Calculated properties

rutile GeO2 (space group P42/mnm), W on Ge's site, net spin 1 μB at charge +1 and 2 μB at charge 0 by HSE06 (remark: such energies were too low in their lab check) => vertical optical ionization energy, electron to the conduction band, initial charge state 0 1.25 eV, E<sub>em</sub>^vert (h⁺ capture, initial q = 0) 2.52 eV
beta-Ga2O3 (space group C2/m), P on O's site, on the O site with 4 Ga neighbours at a mean 2.01 Å, net spin 0 μB at charge +5 and 1 μB at charge +4 by HSE06 (remark: it has rearranged away from the named sites; the same atoms are lower as another defect; one charge is never the lowest (negative U); an unsure charge correction; such energies were too low in their lab check) => vertical optical ionization energy, electron to the conduction band, initial charge state +4 3.67 eV
CuAu-I ordered InGaAs2 (space group P-4m2), As on Ga's site, net spin 1 μB at charge +1 and 0 μB at charge 0 by HSE06 (remark: such energies were too low in their lab check) => vertical optical ionization energy, electron to the conduction band, initial charge state 0 0.19 eV, E<sub>em</sub>^vert (h⁺ capture, initial q = 0) 0.44 eV
α-Al2O3 (space group R-3c), Y on Al's site next to a vacancy of O, net spin 1 μB at charge -1 and 0 μB at charge -2 by HISS (remark: the spin is unsure; a lower electronic state was found; such values missed their lab check) => vertical optical ionization energy, electron to the conduction band, initial charge state -2 2.12 eV, E<sub>em</sub>^vert (h⁺ capture, initial q = -2) 7.33 eV